First-principles data

With r2SCAN, we obtain for an In atom (bonded to 6 O; 3.96 Å from the defect) at an O vacancy (charge 0; the missing O was bonded to 1 In and 2 Ga; nearest metals Ga at 1.6 Å, Ga at 1.8 Å, In at 2.2 Å, Ga at 3.2 Å and Ga at 3.5 Å) in amorphous indium-gallium oxide (1:2 In:Ga) (remark: such values missed their lab check, which had only other elements; a learned potential made the glass) a ¹¹⁵In quadrupolar coupling constant C_Q of -327 MHz and an asymmetry parameter η of the electric field gradient tensor of 0.54.

With r2SCAN+rVV10, we obtain for the reaction C3H9OSi* + H* → C3H10OSi at a full inhibitor layer of (dimethylamino)trimethylsilane (bound by SiMe3(NMe2) + H* → SiC3H9* + C2H7N; 2.5 per nm²) on OH-terminated α-cristobalite SiO2(101) (single silanols, 4.9 OH/nm²) (1.63 nm² supercell) (remark: this method missed its lab check on layers' densities and losses) a reaction energy ΔE, products fully separated of 5.28 eV.

With ωB97M-V/SMD//B3LYP-D4 with no outer waters, we obtain for the aqueous equilibrium [SbCl3(H2O)] + Cl⁻ ⇌ [SbCl4(H2O)]⁻ (remark: this method missed its lab check; the method's mean absolute error on like measurements is 8.1 log units) a log10 of the stability constant at 25 °C of 3.9 and a Δ_rG° at 25 °C of -22.4 kJ/mol.

With DD-PBE0 on HSE06 geometries, we obtain for a complex of a N vacancy and a Ga vacancy in gallium mononitride (charge +3, spin 3/2, about Cs symmetry, nucleus: Ga with 4 N at 1.94 to 1.95 Å, 3.51 Å from the atom with the most spin, mean of 2 alike) (remark: a state with opposed spins is lower; the ground state is unsure; the sign means little, as η is near 1) a ⁶⁹Ga quadrupole coupling constant of 2.21 MHz.

With r2SCAN + T-matrix and Boltzmann transport, we obtain for an As interstitial defect in β-trisilicon tetranitride (orientation-averaged, 1E20 defects/cm3, defect charge +2 e, 1 unpaired e⁻, free-carrier scattering not included) (remark: this method missed its lab check on dopants that give free carriers; the defect's scattering is probably a little low; leaves out scattering by the defect's spin or reorientation; this method makes the pure crystal's conductivity far too high; rough, as an atom is too loosely held to be harmonic) a k_L (T = 200 K) of 175 W/m-K, a k_L (T = 400 K) of 93.7 W/m-K and a k_L (T = 600 K) of 63.1 W/m-K.

With ωB97M(2)//ωB97M-V, we obtain for the gas-phase reaction CdH2 → Cd + H2 (remark: not checked against measurements) a ΔH‡_298K for a single step of 311.3 kJ/mol.

Calculations on the gas-phase reaction Si(NHMe)(NMe2)3 → Si(NMe2)3 + NHMe with a collision-limit estimate on ωB97M-V//PBE0-D3(BJ) (remark: not checked against measurements) yield a log10 of the upper limit to the high-pressure-limit rate constant (s⁻¹) at 200 °C of -28.8, a log10 of the upper limit to the high-pressure-limit rate constant (s⁻¹) at 300 °C of -20.3 and a log10 of the upper limit to the high-pressure-limit rate constant (s⁻¹) at 400 °C of -14.3.

With LAK on r2SCAN geometries, we obtain for an H atom (neighbours In at 2.28 Å (which has 5 O); nearest O at 1.90 and 2.48 Å) with the most spin in its sphere at an O vacancy holding two H (charge +1; as two H on metals; the missing O was bonded to 2 In and 1 Ga; nearest metals Ga at 1.7 Å, In at 2.0 Å, In at 2.4 Å, Ga at 3.3 Å and Zn at 3.9 Å) in low-density amorphous InGaZnO4 (4.75 g/cm³) (remark: a learned potential made the glass; the structure isn't a minimum in HSE06; this form is never the stable one in HSE06) a ¹H isotropic hyperfine coupling constant of 1086 MHz, a smallest-magnitude principal value of the ¹H hyperfine tensor of 1080 MHz, a principal ¹H hyperfine coupling constant of intermediate magnitude of 1087 MHz and a largest-magnitude eigenvalue of the ¹H hyperfine matrix of 1090 MHz.